Simulation summary

| Compound | Symmetry | Functional | Result |
|---|---|---|---|
| PdPtAuZn | P4mm | r2SCAN meta-GGA | electrons per atom (filled shells, Pd 4d) 9.5; band centre from the Fermi level (filled shells, Pd 4d) -2.54 eV; electrons per atom (filled shells, Pt 5d) 9.3; band centre from the Fermi level (filled shells, Pt 5d) -2.87 eV; electrons per atom (filled shells, Au 5d) 9.7; band centre from the Fermi level (filled shells, Au 5d) -4.04 eV |
| Pa$_{2}$Pu$_{2}$S$_{7}$ | Cm | r2SCAN meta-GGA | net magnetic moment 1.09 μB per atom |
| ZnWF6 | R-3 | r²SCAN+U | hole mass (in the ab plane) 7.5 m_e; hole mass (along c) 13 m_e |
| Ba$_{4}$GaSb$_{4}$ | P4$_{2}$/nmc | r²SCAN+rVV10 | colour CIELAB (L*) 62; colour CIELAB (a*) 1; colour CIELAB (b*) 0.00; colour CIELAB (C*) 1 |